Relaxed structures from a DFT study of a Ga vacancy near the interface of Si3N4 on the polar faces of Al0.25Ga0.75N

They can include metastable forms and reference structures, such as a clean host or a free molecule. Learned potentials proposed many of the starting structures, and made any amorphous part.

A periodic cell (Al20Ga54H21N146Si50, charge +3, net moment 2 μB), relaxed in r2SCAN:
291
Lattice="11.4786 0 0 -0.4415 11.4701 0 -0.3003 -0.2072 23.7841" pbc="T T T"
H 7.245 10.318 0.008
N 10.189 1.194 0.467
N 0.029 6.619 0.537
N 9.17 4.395 0.67
N 6.982 1.968 0.769
N 3.829 2.707 0.829
N 0.743 3.509 0.832
N 6.087 5.014 0.762
N 2.12 8.887 0.822
N 10.552 9.666 0.809
N 4.3 11.072 0.767
N 1.63 0.404 0.94
N 8.29 7.353 0.904
N 5.231 8.03 0.88
N 3.074 5.779 1.046
N 7.456 10.414 0.992
Ga 8.733 2.479 1.229
Al 0.387 1.655 1.341
Ga 10.116 7.849 1.318
Al 9.237 10.956 1.296
Ga 6.529 0.269 1.416
Ga 3.357 0.871 1.424
Ga 5.689 3.169 1.393
Ga 10.934 4.849 1.394
Ga 7.84 5.551 1.438
Al 4.835 6.271 1.448
Ga 1.714 7.088 1.384
Al 0.824 10.178 1.398
Ga 2.538 3.985 1.48
Ga 6.982 8.625 1.517
Ga 3.9 9.329 1.476
N 8.777 2.484 3.242
N 9.215 10.906 3.225
N 0.347 1.727 3.26
N 10.953 4.806 3.304
N 4.793 6.293 3.346
N 1.741 7.068 3.348
N 10.092 7.808 3.285
N 0.848 10.042 3.316
N 6.511 0.182 3.364
N 3.478 0.929 3.374
N 5.649 3.287 3.351
N 2.568 4.037 3.4
N 7.808 5.511 3.357
N 6.928 8.581 3.427
N 3.887 9.295 3.401
Ga 1.673 0.421 3.9
Ga 10.084 1.216 3.926
Ga 6.99 1.982 3.931
Ga 9.185 4.248 3.945
Ga 8.306 7.307 3.949
Ga 10.53 9.618 3.913
Ga 7.433 10.404 3.945
Ga 3.903 2.714 3.993
Ga 0.783 3.479 3.968
Al 6.077 5.013 3.965
Al 3.033 5.791 3.959
Ga -0.047 6.561 3.967
Al 5.201 8.057 4
Al 2.137 8.829 3.973
Ga 4.332 11.119 4.028
N 6.086 4.997 5.846
N 1.68 0.422 5.883
N 10.085 1.192 5.886
N 6.976 1.918 5.907
N 3.88 2.705 5.935
N 0.77 3.484 5.919
N 9.241 4.25 5.895
N 2.989 5.794 5.858
N -0.025 6.493 5.914
N 8.302 7.305 5.883
N 5.175 8.083 5.879
N 2.161 8.798 5.874
N 10.517 9.598 5.899
N 7.393 10.415 5.902
N 4.349 11.089 5.985
Ga 10.085 7.765 6.44
Al 6.526 0.176 6.532
Ga 8.747 2.455 6.523
Ga 5.655 3.215 6.539
Ga 2.556 3.998 6.536
Al 10.973 4.735 6.51
Ga 7.854 5.501 6.486
Ga 4.771 6.274 6.519
Al 1.716 7.047 6.485
Ga 6.961 8.601 6.489
Al 3.886 9.323 6.518
Ga 0.853 10.103 6.475
Ga 9.164 10.896 6.481
Ga 3.436 0.919 6.572
Ga 0.368 1.684 6.57
N 6.52 0.17 8.443
N 10.987 4.713 8.405
N 7.816 5.481 8.416
N 1.727 7.048 8.372
N 10.082 7.773 8.402
N 6.93 8.589 8.429
N 3.9 9.284 8.413
N 3.38 0.934 8.548
N 8.756 2.429 8.477
N 5.61 3.227 8.501
N 2.592 3.948 8.496
N 4.824 6.262 8.473
N 0.831 10.116 8.501
N 9.183 10.856 8.482
N 0.391 1.622 8.558
Ga 10.523 9.562 8.696
Ga 9.193 4.255 9.02
Ga -0.039 6.522 8.991
Ga 8.281 7.294 9.024
Al 5.21 8.04 9.015
Ga 6.968 1.953 9.104
Al 3.878 2.694 9.112
Ga 0.829 3.445 9.149
Al 6.102 4.976 9.057
Ga 3.023 5.756 9.086
Ga 2.148 8.796 9.116
Ga 7.397 10.358 9.093
Ga 4.293 11.088 9.07
Al 1.677 0.37 9.195
Ga 10.07 1.161 9.155
N 0.189 6.421 10.869
N 8.261 7.335 10.876
N 5.183 8.049 10.898
N 3.876 2.691 11.014
N 9.208 4.265 10.952
N 6.137 4.942 10.959
N 2.998 5.781 11.035
N 4.241 11.014 11.021
N 1.595 0.293 11.14
N 10.035 1.165 11.128
N 7.032 1.95 11.083
N 2.176 8.774 11.101
N 7.394 10.386 11.065
N 0.813 3.387 11.167
Ga 10.975 4.787 11.52
Ga 7.895 5.629 11.532
Ga 6.979 8.543 11.501
Ga 6.42 0.16 11.616
Al 8.769 2.557 11.61
Ga 5.648 3.19 11.635
Ga 4.819 6.236 11.554
Al 3.947 9.234 11.601
Ga 3.437 0.91 11.734
Al 0.32 1.609 11.716
Al 1.751 7.031 11.684
Ga 2.604 4.002 11.793
Ga 8.926 11.029 12.001
Ga 1.09 10.034 12.095
N 10.367 9.254 12.646
H 3.56 1.063 13.303
H 0.196 1.44 13.294
N 10.071 8.252 13.318
N 8.941 3.034 13.407
N 10.83 5.327 13.432
N 6.938 8.39 13.42
N 6.082 0.102 13.46
N 8.228 5.947 13.452
N 5.057 6.134 13.457
N 1.491 7.21 13.546
N 4.094 8.725 13.566
N 5.559 3.17 13.732
N 2.961 4.323 13.653
N 8.991 0.075 13.902
H 6.54 3.41 13.923
H 0.027 4.662 13.889
Si 9.191 4.668 13.941
Si 8.332 7.573 13.935
H 4.321 9.668 13.931
N 1.677 9.866 13.931
Si 5.498 7.653 14.05
Si -0.062 6.883 14.107
Si 4.563 4.692 14.219
H 0.437 2.702 14.27
Si 2.479 8.383 14.377
Si 5.594 1.423 14.505
H 9.301 11.069 14.461
Si 6.922 11.28 14.546
Si 8.818 1.833 14.626
N 0.545 3.466 14.95
Si 2.183 3.935 15.113
N 7.244 1.48 15.199
Si 0.943 10.662 15.179
N 1.531 0.866 15.403
N 10.703 10.679 15.547
N 9.229 4.4 15.597
N 8.541 8.014 15.619
N 3.381 2.781 15.71
N 4.656 0.509 15.803
N 10.107 1.897 15.789
N -0.362 6.89 15.818
N 5.734 7.696 15.758
N 6.576 10.238 15.806
N 4.714 4.88 15.948
Si 10.637 3.515 16.02
N 2.851 8.066 16.041
Si -0.098 0.851 16.158
Si 3.031 1.229 16.172
H 9.073 5.173 16.233
N 1.955 5.303 16.225
Si 7.064 8.663 16.283
Si 9.825 7.665 16.731
Si 4.422 7.958 16.781
N 1.319 10.068 16.797
Si 5.265 10.91 16.817
Si 4.545 3.393 16.857
H 6.441 2.133 16.954
Si 0.516 5.799 16.999
Si 3.446 5.439 17.053
Si -0.339 10.245 17.186
N 4.271 9.602 17.415
N -0.385 4.265 17.457
Si 2.54 9.191 17.491
N 5.7 2.414 17.602
H 6.822 6.07 17.662
N 2.597 1.399 17.808
N 10.316 8.959 17.799
N -0.137 0.36 17.873
N 9.406 6.483 17.889
N 6.868 0.163 18.043
N 4.079 6.729 17.963
N 7.126 8.799 17.994
N 3.482 4.051 18.056
H 2.059 0.654 18.223
N 0.616 6.792 18.423
H 8.746 2.181 18.538
Si 7.939 6.024 18.619
Si 7.389 10.397 18.74
Si 2.672 2.777 18.806
Si 10.078 3.918 18.911
Si 5.927 1.312 19.024
N 9.659 2.243 18.982
N 8.372 4.467 19.181
Si 10.573 6.549 19.198
N 2.123 8.868 19.207
Si 10.367 0.719 19.289
N 8.991 10.703 19.366
Si 10.117 9.326 19.511
Si 6.516 8.151 19.563
Si 4.288 6.304 19.684
N 4.987 -0.034 19.809
N 1.292 3.056 19.829
Si 1.612 7.293 19.802
N 10.947 5.022 19.925
N 3.81 2.339 19.992
N 5.432 4.932 20.029
N 2.57 5.886 20.134
N 7.511 6.882 20.078
N 4.91 7.948 20.125
N 6.41 2.512 20.239
N 9.905 7.789 20.158
N 6.649 9.777 20.164
Si 7.118 4.085 20.282
N 2.15 0.339 20.363
Si 1.727 10.085 20.449
Si 1.14 4.682 20.471
N -0.019 9.907 20.465
Si 3.781 0.77 20.646
Si 4.902 3.398 20.619
Si 4.792 9.757 20.654
Si 1.133 1.613 20.906
N 10.995 0.953 21
H -0.378 10.725 20.977
Si 8.699 7.388 21.311
N 0.707 7.388 21.423
H 0.168 8.255 21.384
N 3.146 9.89 21.534
Si 7.27 10.109 21.766
N 8.37 0.299 22.002
N 7.355 4.346 22.028
N 0.793 4.848 22.197
N 9.549 6.04 22.21
N 8.214 8.758 22.169
H 7.562 0.844 22.329
N 4.084 0.955 22.328
N 4.502 3.673 22.278
N 5.541 10.161 22.259
Si 9.808 1.264 22.365
N 1.673 2.308 22.396
N 10.118 3.049 22.374
H 5.473 6.156 22.412
Si -0.171 6.254 22.487
Si 8.962 4.413 22.68
Si 5.779 4.759 22.787
Si 4.057 10.837 22.8
Si 3.426 2.417 22.887
Si 0.369 3.355 22.886
H 4.972 7.892 23.643
H 1.885 8.666 23.583
H 10.192 9.434 23.568
H 7.937 7.296 23.675

A periodic cell (Al20Ga54H21N146Si50, net moment 1 μB), relaxed in r2SCAN:
291
Lattice="11.4786 0 0 -0.4415 11.4701 0 -0.3003 -0.2072 23.7841" pbc="T T T"
H 7.293 10.299 0.025
N 10.195 1.198 0.482
N 0.039 6.63 0.54
N 9.172 4.408 0.682
N 6.989 1.971 0.792
N 3.831 2.71 0.839
N 0.749 3.52 0.84
N 6.089 5.022 0.777
N 10.558 9.675 0.833
N 4.302 11.074 0.777
N 8.301 7.365 0.925
N 5.241 8.036 0.922
N 2.12 8.892 0.855
N 1.631 0.408 0.95
N 3.097 5.8 0.954
N 7.47 10.413 1.013
Ga 8.741 2.491 1.251
Ga 10.137 7.851 1.344
Al 9.249 10.961 1.332
Ga 6.537 0.266 1.432
Ga 3.355 0.886 1.444
Al 0.403 1.673 1.362
Ga 5.687 3.18 1.406
Ga 10.949 4.868 1.407
Ga 1.784 7.041 1.388
Al 0.832 10.181 1.429
Ga 2.577 4.09 1.466
Ga 7.834 5.566 1.458
Al 4.759 6.262 1.463
Ga 3.897 9.325 1.505
Ga 6.985 8.624 1.557
N 0.351 1.735 3.281
N 8.788 2.495 3.263
N 10.958 4.831 3.321
N 10.094 7.824 3.304
N 0.846 10.059 3.341
N 9.224 10.915 3.254
N 6.524 0.184 3.382
N 3.481 0.934 3.393
N 5.655 3.301 3.365
N 2.57 4.038 3.41
N 7.819 5.53 3.379
N 4.818 6.312 3.384
N 1.723 7.096 3.386
N 3.889 9.303 3.432
N 6.943 8.595 3.465
Ga 1.674 0.423 3.942
Ga 6.993 1.993 3.941
Al 3.032 5.811 3.936
Ga 10.093 1.219 3.962
Ga 3.894 2.734 3.999
Ga 0.798 3.498 3.975
Ga 9.195 4.267 3.964
Al 6.08 5.037 3.985
Ga -0.047 6.594 4.016
Ga 8.327 7.323 3.995
Al 5.211 8.061 4.03
Al 2.126 8.84 4.013
Ga 10.538 9.621 3.964
Ga 7.452 10.413 3.996
Ga 4.337 11.126 4.047
N 1.677 0.418 5.92
N 10.09 1.188 5.919
N 6.981 1.927 5.912
N 3.881 2.718 5.941
N 0.767 3.511 5.926
N 9.241 4.271 5.912
N 6.096 5.013 5.869
N 2.984 5.817 5.856
N 8.323 7.327 5.929
N 5.186 8.106 5.911
N 2.15 8.833 5.915
N 10.518 9.597 5.927
N -0.053 6.538 5.969
N 7.421 10.421 5.955
N 4.361 11.104 5.998
Al 6.54 0.183 6.546
Ga 8.755 2.468 6.526
Ga 5.658 3.226 6.541
Ga 2.557 4.024 6.538
Al 10.976 4.771 6.535
Ga 7.862 5.532 6.517
Ga 4.761 6.291 6.525
Al 1.707 7.071 6.507
Ga 6.977 8.602 6.541
Al 3.882 9.34 6.538
Ga 3.438 0.931 6.582
Ga 0.378 1.709 6.584
Ga 10.075 7.824 6.612
Ga 0.806 10.104 6.595
Ga 9.213 10.876 6.587
N 6.531 0.182 8.449
N 10.989 4.742 8.413
N 7.808 5.506 8.448
N 1.722 7.074 8.379
N 3.908 9.303 8.426
N 3.396 0.954 8.547
N 8.754 2.458 8.468
N 5.614 3.237 8.498
N 2.6 3.972 8.496
N 4.819 6.281 8.476
N 6.943 8.582 8.49
N 0.411 1.659 8.553
N 10.025 7.825 8.585
N 0.791 10.128 8.594
N 9.226 10.854 8.557
Ga 9.207 4.278 9.019
Al 6.085 4.986 9.049
Al 5.204 8.055 9.032
Ga 10.086 1.196 9.133
Ga 6.975 1.966 9.102
Al 3.88 2.716 9.114
Ga 3.007 5.787 9.099
Ga -0.035 6.552 9.097
Ga 2.143 8.816 9.14
Ga 7.422 10.377 9.096
Ga 4.3 11.102 9.076
Al 1.691 0.401 9.207
Ga 0.831 3.484 9.16
Ga 8.241 7.277 9.223
Ga 10.516 9.565 9.286
N 9.2 4.339 10.94
N 6.139 4.963 10.939
N 0.121 6.53 10.929
N 5.227 8.06 10.912
N 3.9 2.724 11.012
N 3.023 5.808 11.039
N 4.268 11.027 11.018
N 1.661 0.385 11.137
N 10.061 1.287 11.076
N 7.048 1.951 11.074
N 2.207 8.787 11.1
N 7.448 10.362 11.053
N 0.824 3.435 11.159
Ga 11 4.891 11.501
Ga 7.878 5.716 11.45
Ga 4.814 6.245 11.548
Ga 7.069 8.498 11.475
Ga 6.467 0.131 11.593
Al 8.783 2.606 11.571
Ga 5.671 3.204 11.629
Al 1.697 7.033 11.648
Al 3.955 9.242 11.603
N 10.516 9.662 11.563
Ga 3.469 0.936 11.721
Al 0.349 1.673 11.689
Ga 2.603 4.041 11.774
Ga 9.078 11.067 11.838
Ga 0.988 10.054 11.968
N 9.771 8.547 12.084
H 3.742 1.121 13.303
H 0.195 1.483 13.266
N 6.098 0.033 13.428
N 8.944 3.01 13.372
N 10.807 5.306 13.428
N 8.171 5.9 13.371
N 10.033 8.074 13.383
N 6.988 8.324 13.384
N 5.052 6.117 13.451
N 1.463 7.188 13.531
N 2.962 4.302 13.648
N 4.092 8.712 13.555
N 5.571 3.159 13.722
N 9.018 0.05 13.82
H 6.547 3.4 13.934
Si 9.176 4.649 13.871
H 0.009 4.668 13.879
Si 8.404 7.516 13.938
H 4.314 9.65 13.933
N 1.624 9.855 13.863
Si -0.153 6.944 14.011
Si 5.511 7.636 14.017
H 0.428 2.708 14.248
Si 4.561 4.677 14.205
Si 2.434 8.37 14.324
Si 5.585 1.372 14.436
H 9.326 11.037 14.372
Si 6.957 11.24 14.495
Si 8.827 1.791 14.562
N 0.541 3.445 14.959
N 7.251 1.439 15.139
Si 2.171 3.93 15.101
Si 0.915 10.643 15.127
N 1.529 0.848 15.379
N 9.194 4.4 15.544
N 10.683 10.689 15.53
N 8.494 7.933 15.648
N 3.365 2.772 15.707
N 5.716 7.691 15.733
N 4.657 0.493 15.771
N 10.09 1.891 15.759
N -0.383 6.887 15.784
N 6.597 10.218 15.784
N 4.71 4.866 15.939
Si 10.604 3.519 15.982
N 2.83 8.071 16.011
Si -0.103 0.857 16.127
Si 3.026 1.213 16.147
H 9.052 5.187 16.163
N 1.949 5.293 16.223
Si 7.054 8.633 16.276
Si 9.818 7.647 16.71
Si 4.398 7.955 16.742
Si 4.536 3.378 16.837
N 1.298 10.061 16.764
Si 5.271 10.897 16.777
H 6.42 2.102 16.919
Si 0.493 5.816 16.949
Si 3.439 5.426 17.042
Si -0.356 10.247 17.155
N 11.058 4.269 17.423
N 4.263 9.6 17.385
Si 2.524 9.19 17.451
N 5.694 2.398 17.578
H 6.812 6.078 17.664
N 2.603 1.381 17.794
N 10.299 8.962 17.778
N -0.145 0.363 17.854
N 9.399 6.483 17.893
N 4.07 6.726 17.942
N 6.858 0.153 18.027
N 3.485 4.038 18.049
N 7.104 8.795 17.991
H 2.056 0.64 18.204
N 0.603 6.793 18.399
H 8.745 2.175 18.508
Si 7.934 6.027 18.615
Si 7.379 10.391 18.728
Si 2.672 2.763 18.794
Si 10.064 3.924 18.877
Si 5.92 1.309 19.006
N 9.65 2.245 18.968
N 8.357 4.466 19.171
Si 10.568 6.547 19.186
N 2.117 8.87 19.184
Si 10.363 0.721 19.273
N 8.982 10.705 19.354
Si 10.11 9.325 19.487
Si 6.507 8.15 19.558
Si 4.276 6.302 19.666
N 4.984 -0.033 19.807
N 1.29 3.049 19.816
Si 1.601 7.291 19.775
N 10.934 5.015 19.9
N 3.808 2.333 19.987
N 5.422 4.93 20.018
N 2.558 5.884 20.109
N 7.504 6.883 20.077
N 9.899 7.793 20.148
N 4.9 7.948 20.114
N 6.406 2.511 20.222
N 6.644 9.777 20.162
Si 7.112 4.086 20.282
N 2.146 0.34 20.362
N -0.024 9.911 20.439
Si 1.723 10.083 20.43
Si 1.119 4.677 20.459
Si 4.899 3.395 20.616
Si 3.778 0.767 20.651
Si 4.785 9.759 20.651
Si 1.128 1.617 20.905
N 10.988 0.957 20.993
H -0.384 10.726 20.954
Si 8.699 7.388 21.308
N 0.7 7.383 21.402
H 0.157 8.247 21.364
N 3.142 9.893 21.524
Si 7.262 10.109 21.767
N 8.368 0.296 22.015
N 7.35 4.345 22.029
N 0.767 4.84 22.173
N 9.548 6.043 22.207
N 8.21 8.76 22.164
N 4.076 0.953 22.332
N 4.513 3.66 22.275
N 5.534 10.162 22.255
H 7.567 0.835 22.366
Si 9.808 1.267 22.378
N 1.671 2.311 22.394
N 10.109 3.047 22.382
H 5.473 6.152 22.41
Si -0.164 6.255 22.497
Si 8.957 4.417 22.69
Si 5.768 4.76 22.808
Si 4.051 10.836 22.81
Si 3.426 2.422 22.902
Si 0.371 3.361 22.899
H 1.891 8.667 23.617
H 10.205 9.447 23.593
H 7.944 7.309 23.697
H 4.971 7.885 23.685

A periodic cell (Al20Ga54H21N146Si50, charge +1, net moment 2 μB), relaxed in r2SCAN:
291
Lattice="11.4786 0 0 -0.4415 11.4701 0 -0.3003 -0.2072 23.7841" pbc="T T T"
H 7.272 10.311 0.021
N 10.196 1.2 0.474
N 0.041 6.631 0.542
N 9.174 4.408 0.682
N 6.99 1.979 0.783
N 3.832 2.715 0.837
N 0.749 3.521 0.84
N 6.09 5.026 0.77
N 2.125 8.896 0.84
N 10.561 9.679 0.82
N 4.303 11.08 0.778
N 1.635 0.415 0.945
N 3.1 5.804 0.949
N 8.303 7.37 0.921
N 5.243 8.042 0.911
N 7.467 10.42 1.006
Ga 8.741 2.495 1.238
Ga 10.139 7.856 1.33
Al 9.249 10.966 1.31
Ga 6.536 0.276 1.421
Ga 3.358 0.892 1.437
Al 0.404 1.677 1.352
Ga 5.688 3.187 1.396
Ga 10.951 4.871 1.399
Ga 7.835 5.571 1.446
Al 4.763 6.268 1.448
Ga 1.79 7.048 1.373
Al 0.838 10.186 1.41
Ga 2.578 4.095 1.456
Ga 6.986 8.63 1.543
Ga 3.901 9.33 1.492
N 9.227 10.931 3.232
N 0.356 1.748 3.271
N 8.79 2.507 3.251
N 10.965 4.84 3.313
N 10.102 7.837 3.295
N 0.858 10.071 3.323
N 6.526 0.2 3.371
N 3.488 0.948 3.385
N 5.66 3.315 3.356
N 2.575 4.05 3.404
N 7.824 5.542 3.371
N 4.824 6.324 3.372
N 1.734 7.107 3.375
N 3.895 9.316 3.42
N 6.948 8.608 3.455
Ga 1.682 0.438 3.916
Ga 10.097 1.234 3.939
Ga 6.996 2.007 3.925
Ga 9.201 4.277 3.942
Al 3.042 5.822 3.918
Ga 10.546 9.643 3.927
Ga 3.901 2.747 3.984
Ga 0.805 3.509 3.96
Al 6.084 5.05 3.968
Ga -0.033 6.603 3.988
Ga 8.332 7.337 3.974
Al 5.213 8.073 4.01
Al 2.135 8.852 3.993
Ga 7.456 10.431 3.964
Ga 4.343 11.138 4.03
N 3 5.833 5.848
N 1.69 0.446 5.896
N 10.096 1.214 5.897
N 6.986 1.948 5.901
N 3.892 2.74 5.93
N 0.776 3.53 5.918
N 9.251 4.285 5.896
N 6.102 5.032 5.856
N -0.031 6.548 5.949
N 8.336 7.351 5.921
N 5.188 8.122 5.893
N 2.162 8.846 5.899
N 10.534 9.639 5.888
N 7.423 10.45 5.922
N 4.368 11.12 5.987
Al 6.545 0.205 6.527
Ga 8.759 2.485 6.505
Ga 5.666 3.247 6.526
Ga 2.569 4.041 6.517
Al 10.982 4.783 6.507
Ga 7.87 5.539 6.478
Ga 4.774 6.311 6.511
Al 1.727 7.087 6.48
Ga 10.116 7.864 6.524
Ga 6.972 8.641 6.49
Al 3.89 9.359 6.521
Ga 9.211 10.904 6.546
Ga 3.45 0.953 6.558
Ga 0.384 1.725 6.554
Ga 0.828 10.133 6.553
N 6.535 0.205 8.438
N 10.99 4.764 8.405
N 7.826 5.532 8.419
N 1.736 7.088 8.373
N 6.944 8.624 8.44
N 3.919 9.32 8.417
N 3.415 0.986 8.527
N 0.414 1.681 8.533
N 8.755 2.485 8.453
N 5.626 3.27 8.489
N 2.609 3.997 8.485
N 4.832 6.307 8.477
N 10.111 7.89 8.5
N 0.833 10.167 8.538
N 9.217 10.892 8.508
Ga 9.2 4.294 9.009
Al 6.103 5.016 9.039
Ga -0.033 6.578 8.979
Ga 8.316 7.345 8.955
Al 5.223 8.082 9.023
Ga 10.085 1.221 9.108
Ga 6.977 1.988 9.085
Al 3.893 2.742 9.096
Ga 0.845 3.495 9.125
Ga 3.027 5.803 9.084
Ga 2.153 8.846 9.114
Ga 7.428 10.403 9.083
Ga 4.307 11.126 9.06
Al 1.713 0.433 9.168
Ga 10.551 9.659 9.217
N 8.078 7.302 10.835
N 9.194 4.306 10.942
N 6.116 4.969 10.941
N 0.2 6.427 10.867
N 5.201 8.086 10.917
N 3.894 2.747 11
N 2.99 5.827 11.039
N 4.26 11.045 11.008
N 1.684 0.432 11.098
N 10.058 1.307 11.057
N 7.034 1.978 11.064
N 0.83 3.454 11.137
N 2.185 8.801 11.093
N 7.426 10.424 11.055
N 10.61 9.969 11.238
Ga 10.966 4.797 11.529
Ga 6.45 0.177 11.594
Al 8.773 2.58 11.576
Ga 5.653 3.208 11.631
Ga 7.845 5.566 11.572
Ga 4.805 6.266 11.557
Ga 6.95 8.644 11.587
Al 3.93 9.272 11.609
Ga 3.472 0.96 11.713
Al 0.349 1.678 11.661
Al 1.737 7.074 11.711
Ga 2.609 4.043 11.783
Ga 9.081 11.074 11.812
Ga 0.987 10.104 11.926
H 0.209 1.483 13.239
H 3.7 1.117 13.292
N 6.087 0.025 13.428
N 8.932 2.974 13.384
N 10.806 5.224 13.434
N 9.979 7.787 13.42
N 8.135 5.826 13.461
N 5.043 6.111 13.456
N 6.964 8.313 13.457
N 1.417 7.159 13.56
N 4.059 8.699 13.565
N 5.567 3.146 13.724
N 2.956 4.297 13.655
N 9.014 0.02 13.814
N 1.575 9.831 13.838
H 6.544 3.383 13.936
H 0.006 4.566 13.872
Si 9.172 4.587 13.936
Si 8.376 7.465 13.994
H 4.269 9.635 13.957
Si -0.185 6.84 14.1
Si 5.483 7.63 14.056
Si 4.559 4.663 14.216
H 0.443 2.662 14.287
Si 2.397 8.353 14.342
H 9.319 11.004 14.37
Si 5.589 1.356 14.457
Si 6.946 11.209 14.496
Si 8.828 1.752 14.575
N 0.546 3.416 14.979
N 7.252 1.41 15.147
Si 2.175 3.913 15.117
Si 0.898 10.621 15.125
N 1.517 0.824 15.379
N 10.669 10.654 15.532
N 9.208 4.35 15.598
N 3.367 2.751 15.704
N 8.486 7.92 15.685
N 4.65 0.475 15.775
N 10.094 1.857 15.764
N 5.698 7.669 15.764
N 6.581 10.2 15.792
N 4.71 4.847 15.945
N -0.376 6.818 15.851
Si 10.621 3.475 16.025
N 2.813 8.056 16.02
Si -0.11 0.819 16.14
Si 3.016 1.193 16.149
H 9.056 5.137 16.216
N 1.952 5.269 16.239
Si 7.038 8.619 16.299
Si 9.813 7.607 16.745
Si 4.536 3.356 16.844
Si 4.379 7.94 16.765
N 1.288 10.037 16.757
Si 5.263 10.882 16.792
H 6.428 2.086 16.936
Si 0.505 5.77 17.004
Si 3.443 5.407 17.056
Si -0.365 10.213 17.162
N 4.245 9.587 17.393
N 11.078 4.226 17.462
Si 2.51 9.178 17.468
N 5.692 2.378 17.585
H 6.811 6.054 17.683
N 2.587 1.367 17.793
N 10.3 8.929 17.794
N -0.151 0.33 17.86
N 9.396 6.447 17.923
N 6.851 0.136 18.036
N 4.058 6.71 17.957
N 7.089 8.78 18.008
N 3.486 4.016 18.052
H 2.041 0.627 18.206
N 0.606 6.763 18.436
H 8.73 2.154 18.537
Si 7.927 6.002 18.642
Si 7.371 10.374 18.742
Si 2.668 2.745 18.799
Si 10.062 3.897 18.908
Si 5.91 1.29 19.019
N 9.645 2.218 18.974
N 8.356 4.44 19.192
Si 10.566 6.522 19.218
N 2.106 8.858 19.195
Si 10.359 0.696 19.283
N 8.978 10.682 19.361
Si 10.107 9.306 19.503
Si 6.502 8.134 19.576
Si 4.274 6.286 19.683
N 4.976 -0.055 19.812
N 1.294 3.036 19.826
Si 1.602 7.277 19.8
N 10.931 4.991 19.927
N 3.815 2.311 19.978
N 5.423 4.912 20.02
N 2.562 5.868 20.129
N 7.499 6.869 20.096
N 4.893 7.933 20.127
N 6.403 2.489 20.233
N 9.897 7.776 20.166
N 6.639 9.763 20.175
Si 7.111 4.06 20.296
N 2.139 0.328 20.364
Si 1.716 10.073 20.443
Si 1.123 4.662 20.474
N -0.031 9.897 20.455
Si 4.895 3.379 20.617
Si 3.772 0.75 20.654
Si 4.78 9.745 20.662
Si 1.125 1.604 20.912
N 10.985 0.943 20.998
H -0.391 10.711 20.97
Si 8.695 7.378 21.324
N 0.702 7.376 21.416
H 0.16 8.239 21.377
N 3.136 9.884 21.533
Si 7.26 10.101 21.776
N 8.365 0.29 22.013
N 7.347 4.333 22.035
N 0.771 4.834 22.185
N 9.546 6.035 22.216
N 8.207 8.753 22.174
H 7.56 0.835 22.348
N 4.071 0.948 22.333
N 4.506 3.654 22.272
N 5.529 10.154 22.264
Si 9.804 1.261 22.377
N 1.666 2.302 22.398
N 10.106 3.041 22.379
H 5.468 6.148 22.4
Si -0.164 6.247 22.504
Si 8.957 4.41 22.691
Si 5.763 4.757 22.801
Si 4.048 10.833 22.814
Si 3.421 2.418 22.901
Si 0.368 3.354 22.9
H 1.9 8.669 23.602
H 10.208 9.447 23.579
H 7.945 7.319 23.693
H 4.974 7.893 23.674
